Calculated properties

Crystal & Symmetry & Case & Method & Remark & Result \\
\hline
a-InGaZnO (In:Ga:Zn = 2:1:3) & - & O atom (neighbours Zn at 1.96 Å (which has 5 O), Zn at 2.06 Å (4 O), In at 2.17 Å (5 O), In at 2.31 Å (5 O)), pristine, quenched model 7 & r²SCAN ΔSCF & not checked against measurements; a learned potential made the glass & core-level O 1s binding-energy shift (relative to its element's mean in the defect-free film) 0.17 eV \\
zinc-blende GaAs & F-43m & Ga on As's site next to O on As's site, charge -1, atom: O with 3 Ga at 2.01 to 2.03 Å, part of the defect & r²SCAN ΔSCF & such values missed their lab check; one k-point can split like atoms by about 0.3 eV & core-level O 1s binding-energy shift (relative to O on As's site at charge +1) -0.41 eV; initial-state part of the O 1s shift (relative to O on As's site at charge +1) -0.40 eV; final-state (screening) part of the O 1s shift (relative to O on As's site at charge +1) -0.01 eV \\
gallium zinc oxide (amorphous, 2 Ga per 1 Zn) & - & O atom (of a hydroxyl; neighbours Ga at 1.92 Å (which has 4 O), Ga at 1.94 Å (5 O); H at 0.990 Å; 0.99 Å from the defect) at interstitial H (charge +1; as a hydroxyl; nearest metals Ga at 2.4 Å, Ga at 2.4 Å, Ga at 2.6 Å, Ga at 2.9 Å and Ga at 2.9 Å) & r²SCAN ΔSCF & a learned potential made the glass; includes a lasting rearrangement of the glass; without the cell's charged background, about 0.2 eV higher per unit of positive charge & core-level O 1s binding-energy shift (relative to its element's mean in the defect-free film) 1.43 eV \\
indium zinc oxide (amorphous, 1 In per 5 Zn) & - & O atom (neighbours Zn at 1.90 Å (which has 4 O), Zn at 1.93 Å (4 O), Zn at 2.02 Å (4 O), Zn at 2.15 Å (5 O); 2.83 Å from the defect) at interstitial H (charge -1; as H on metal; nearest metals Zn at 1.6 Å, Zn at 1.8 Å, Zn at 2.2 Å, Zn at 3.3 Å and Zn at 3.3 Å) & HSE06 ΔSCF on r²SCAN geometries & not checked against measurements; a learned potential made the glass; usually not the lowest form at this charge; includes a lasting rearrangement of the glass; without the cell's charged background, about 0.2 eV higher per unit of positive charge & core-level O 1s binding-energy shift (relative to its element's mean in the defect-free film) -0.49 eV \\
(0001)-oriented α-Al$_2$O$_3$ with its surface hydroxylated to 15.3 bridging OH per nm² & - & O atom (in C4H10AlO4; bonded to C and Al; accepting an H bond from O) of the adsorbed product of the step O-AlMe(OiPr)* + O3 → O-Al(OiPr)(OOOMe)* (earlier: AlMe2(OiPr) monomer binds at O-H and loses Me as CH4), 0.73 nm⁻² coverage & r²SCAN ΔSCF on r²SCAN+rVV10 geometries & not checked against measurements; the product may have lower forms & core-level O 1s binding-energy shift (relative to O bonded to C and Al in gaseous AlMe2(OiPr)) -2.07 eV; initial-state part of the O 1s shift (relative to O bonded to C and Al in gaseous AlMe2(OiPr)) -1.20 eV; final-state (screening) part of the O 1s shift (relative to O bonded to C and Al in gaseous AlMe2(OiPr)) -0.87 eV \\
a-InGaZnO (In:Ga:Zn = 1:1:2) & - & O atom (neighbours Zn at 1.96 Å (which has 4 O), Ga at 2.03 Å (5 O), In at 2.11 Å (6 O), In at 2.29 Å (5 O); 2.42 Å from the defect) at interstitial H (charge -1; as H on metal; nearest metals Ga at 1.7 Å, Zn at 2.2 Å, In at 2.2 Å, Zn at 2.8 Å and In at 3.1 Å) & r²SCAN ΔSCF & not checked against measurements; a learned potential made the glass; usually not the lowest form at this charge; without the cell's charged background, about 0.2 eV higher per unit of positive charge & core-level O 1s binding-energy shift (relative to its element's mean in the defect-free film) -0.55 eV \\
clean GaN(10-10) & - & O atom (bonded to C, and to Ga of the surface; one of 2 alike) of intact adsorbed CO2, 1.01 nm⁻² coverage & HSE06 ΔSCF on r²SCAN+rVV10 geometries & not checked against measurements & core-level O 1s binding-energy shift (relative to O bonded to C in gaseous CO2) -4.93 eV \\
A-La$_2$O$_3$ & - & $\mathrm{Ge_{La}}$-$\mathrm{Y_{La}}$ associate, charge +1, atom: O with 1 Ge at 1.81 Å, 1 Y at 2.28 Å and 2 La at 2.48 to 2.49 Å, 1.8 Å from the defect & r²SCAN ΔSCF & such values missed their lab check & core-level O 1s binding-energy shift (relative to the same site in the perfect crystal) 1.34 eV; core-level O 1s binding-energy shift (relative to the mean over O's sites in the perfect crystal) 1.48 eV; initial-state part of the O 1s shift (relative to the same site in the perfect crystal) 0.92 eV; final-state (screening) part of the O 1s shift (relative to the same site in the perfect crystal) 0.42 eV \\
SiO$_2$/Al$_{0.25}$Ga$_{0.75}$N stack with interfaces on the polar Al$_{0.25}$Ga$_{0.75}$N faces & - & O atom (bonded to 1 Si at 1.60 Å and 1 Ga at 1.81 Å with an angle of 120°; 3.1 Å from the defect's centre; 1.0 Å into the amorphous SiO2 from the interface at the metal face (0001) of Al0.25Ga0.75N) at a Ga dangling bond (backed by three N) (charge -1; 0.2 Å into the Al0.25Ga0.75N from the interface at the metal face (0001) of Al0.25Ga0.75N) in a stack & HSE06 ΔSCF & atoms' shifts narrowly missed their lab check; one small model of the interface & core-level O 1s binding-energy shift (relative to the same atom without the defect) -0.60 eV \\
monoclinic HfO$_2$ & P2$_1$/c & point defect $\mathrm{Co_{i}}$, charge -1, atom: O with 1 Co at 1.88 Å and 3 Hf at 2.07 to 2.18 Å, 1.9 Å from the defect & r²SCAN ΔSCF & such values missed their lab check & core-level O 1s binding-energy shift (relative to the same site in the perfect crystal) 0.48 eV; core-level O 1s binding-energy shift (relative to the mean over O's sites in the perfect crystal) 0.23 eV; initial-state part of the O 1s shift (relative to the same site in the perfect crystal) 0.58 eV; final-state (screening) part of the O 1s shift (relative to the same site in the perfect crystal) -0.10 eV \\
OH/H-terminated Si$_{0.5}$Ge$_{0.5}$(100) (OH on Si and H on Ge of each dimer, alternating sides along the row) & - & O atom (in O3Ru; bonded to Ru) of reacted RuO4 (split into O2Ru (on Ge and Si), O (on Si) and O (on Ge and Si)), 0.82 nm⁻² coverage & PBEsol ΔSCF on r²SCAN+rVV10 geometries & not checked against measurements; one random arrangement of the alloy; other products may be lower; less sure, as electrons probably drifted into a level that the hole pulls down & core-level O 1s binding-energy shift (relative to O bonded to Ru in gaseous RuO4) -4.54 eV \\
bare Ta(110) & - & O atom (in CO; bonded to C, and to 2 Ta of the surface) of the adsorbed product of the step Mo(CO)6 → Mo(CO)5* + CO*, coverage 0.81 per nm² & RPBE ΔSCF on r²SCAN+rVV10 geometries & not checked against measurements; the product may have lower forms & core-level O 1s binding-energy shift (relative to O bonded to C in gaseous hexacarbonylmolybdenum, after adding the adsorbate-free surface's work function) -3.23 eV \\
a-InGaZnO (In:Ga:Zn = 1:2:1) & - & O atom (of a hydroxyl; neighbours Ga at 1.93 Å (which has 5 O), Ga at 1.94 Å (4 O); H at 0.970 Å; 0.97 Å from the defect) at interstitial H (charge +1; as a hydroxyl; nearest metals Ga at 2.5 Å, Ga at 2.5 Å, Zn at 2.9 Å, In at 3.0 Å and In at 3.9 Å) & LAK ΔSCF on r²SCAN geometries & a learned potential made the glass; without the cell's charged background, about 0.2 eV higher per unit of positive charge & core-level O 1s binding-energy shift (relative to its element's mean in the defect-free film) 2.24 eV \\
β-Ga$_2$O$_3$ & - & $\mathrm{Sn_{Ga}}$-$\mathrm{H_{i}}$ associate, charge 0, on the Ga site with 6 O at 1.94 to 2.07 Å, atom: O with 2 Ga at 1.86 Å and 1 Sn at 2.03 Å, 2.0 Å from the defect & HSE06 ΔSCF on r²SCAN geometries & such values missed their lab check & core-level O 1s binding-energy shift (relative to the same site in the perfect crystal) 0.40 eV; core-level O 1s binding-energy shift (relative to the mean over O's sites in the perfect crystal) 0.53 eV \\
amorphous Al2O3 on amorphous InGaZnO4 & - & O atom (bonded to 2 Al at 1.75 to 1.76 Å and 1 Ga at 1.94 Å; 3.9 Å from the defect's centre; 1.2 Å into the amorphous Al2O3 from the interface) at an O vacancy with 2 N in place of 2 O beside it (charge +2; 0.8 Å into the amorphous InGaZnO4 from the interface) in a stack & r²SCAN ΔSCF on HSE06 geometries & atoms' shifts narrowly missed their lab check; one small model of the interface; includes a wider rearrangement of the stack & core-level O 1s binding-energy shift (relative to the mean line inside the amorphous Al2O3 without the defect) 0.39 eV \\
W(001)/orthorhombic Hf$_{0.5}$Zr$_{0.5}$O$_2$/W(001) stack with 6.0 extra O atoms per nm² & - & O atom (bonded to 2 Zr at 2.02 to 2.20 Å and 1 W at 2.09 Å; 2.4 Å from the defect's centre; 1.8 Å into the orthorhombic Hf0.5Zr0.5O2 from the electrode's outer plane that the polarization points towards) at F on O's site (2.4 Å into the orthorhombic Hf0.5Zr0.5O2 from the electrode's outer plane that the polarization points towards) in a stack & LAK ΔSCF on r²SCAN geometries & atoms' shifts narrowly missed their lab check; one small model of the interface; the stack has a lower, rebuilt form; the shift's zero is unsure by a few tenths of an eV & core-level O 1s binding-energy shift (relative to the mean line 3 to 5.5 Å from the metal in the orthorhombic Hf0.5Zr0.5O2 without the defect) -0.44 eV \\
ZrSiO4 & I41/amd & La on Zr's site, charge -1, atom: O with 1 Si at 1.60 Å, 1 Zr at 2.16 Å and 1 La at 2.32 Å, 2.3 Å from the defect & r²SCAN ΔSCF & such values missed their lab check & core-level O 1s binding-energy shift (relative to the perfect crystal) -0.64 eV; initial-state part of the O 1s shift (relative to the perfect crystal) -0.74 eV; final-state (screening) part of the O 1s shift (relative to the perfect crystal) 0.10 eV \\
indium zinc oxide (amorphous, 1 In per 2 Zn) & - & O atom (neighbours Zn at 1.97 Å (which has 4 O), Zn at 1.97 Å (5 O), In at 2.16 Å (5 O), In at 2.21 Å (5 O); 3.61 Å from the defect) at an O vacancy (charge +2; the missing O was bonded to 2 In and 2 Zn; nearest metals Zn at 2.1 Å, Zn at 2.3 Å, In at 2.4 Å, In at 2.4 Å and Zn at 2.8 Å) & HSE06 ΔSCF on r²SCAN geometries & not checked against measurements; a learned potential made the glass; includes a lasting rearrangement of the glass; without the cell's charged background, about 0.2 eV higher per unit of positive charge & core-level O 1s binding-energy shift (relative to its element's mean in the defect-free film) -0.11 eV \\
HfSiO4 & I41/amd & P on Si's site next to a vacancy of O, charge +1, atom: O with 1 P at 1.60 Å and 2 Hf at 2.27 Å, 1.6 Å from the defect & HSE06 ΔSCF on r²SCAN geometries & such values missed their lab check & core-level O 1s binding-energy shift (relative to the perfect crystal) 0.62 eV \\
bilayer of a-Al$_2$O$_3$ on top of a-SiO$_2$ & - & O atom (bonded to 1 Si at 1.63 Å and 2 Al at 1.84 to 2.15 Å; 2.7 Å from the defect's centre; 0.3 Å into the amorphous SiO2 from the interface) at an O vacancy with added 2 H (charge 0; 1.3 Å into the amorphous Al2O3 from the interface) in a stack & PBEsol ΔSCF on HSE06 geometries & atoms' shifts narrowly missed their lab check; one small model of the interface; includes this model's interface dipole & core-level O 1s binding-energy shift (relative to the mean line inside the amorphous Al2O3 without the defect) 0.02 eV; initial-state part of the O 1s shift (relative to the mean line inside the amorphous Al2O3 without the defect) -0.03 eV; final-state (screening) part of the O 1s shift (relative to the mean line inside the amorphous Al2O3 without the defect) 0.05 eV \\
bilayer of a-HfO$_2$ on top of a-In$_3$GaZn$_2$O$_8$ & - & O atom (bonded to 1 Ga at 1.87 Å and 2 In at 2.07 to 2.22 Å; 3.4 Å from the defect's centre; 3.1 Å into the amorphous In3GaZn2O8 from the interface) at an O vacancy with added 2 H (charge +2; 1.3 Å into the amorphous In3GaZn2O8 from the interface) in a stack & r²SCAN ΔSCF on HSE06 geometries & atoms' shifts narrowly missed their lab check; one small model of the interface & core-level O 1s binding-energy shift (relative to the same atom without the defect) 0.38 eV \\
HfZrO$_4$ & Pc & $\mathrm{Y_{Hf}}$-$\mathrm{H_{i}}$ associate, polar orthorhombic phase, Hf and Zr in alternate (001) planes, charge -2, atom: O with 2 Zr at 2.08 to 2.32 Å, 1 Hf at 2.18 Å, 1 Y at 2.23 Å and 2 O at 2.42 to 2.44 Å, 2.2 Å from the defect & PBEsol ΔSCF on r²SCAN geometries & such values missed their lab check & core-level O 1s binding-energy shift (relative to the same site in the perfect crystal) -0.38 eV; core-level O 1s binding-energy shift (relative to the mean over O's sites in the perfect crystal) -0.61 eV \\
HfO2/SiO2 on Si0.75Ge0.25(001) strained to Si & - & O atom (bonded to 1 Si at 1.57 Å and 1 Hf at 2.10 Å with an angle of 139°; 2.6 Å from the defect's centre; 1.8 Å into the amorphous SiO2 from the SiO2/HfO2 interface nearest the channel's lower face) at interstitial H (charge -1; 2.0 Å into the amorphous SiO2 from the Si0.75Ge0.25/SiO2 interface at the channel's lower face) in a stack & r²SCAN ΔSCF on HSE06 geometries & atoms' shifts narrowly missed their lab check; one small model of the interface; the alloy is an ordered stand-in; atoms move off their sites & core-level O 1s binding-energy shift (relative to the mean line inside the amorphous SiO2 on the channel's upper face without the defect) -1.89 eV \\
Al$_2$O$_3$ layer on the (0001) surface of Al$_{0.25}$Ga$_{0.75}$N & - & O atom (bonded to 3 Al at 1.74 to 1.79 Å; 2.9 Å from the defect's centre; 1.2 Å into the amorphous Al2O3 from the interface at the N face (000-1) of Al0.25Ga0.75N) at an N dangling bond (backed by three Al) with S in place of the N (charge 0; 0.7 Å into the Al0.25Ga0.75N from the interface at the N face (000-1) of Al0.25Ga0.75N) in a stack & r²SCAN ΔSCF on HSE06 geometries & atoms' shifts narrowly missed their lab check; one small model of the interface; the glass has partly ordered & core-level O 1s binding-energy shift (relative to the mean line inside the amorphous Al2O3 without the defect) 0.52 eV \\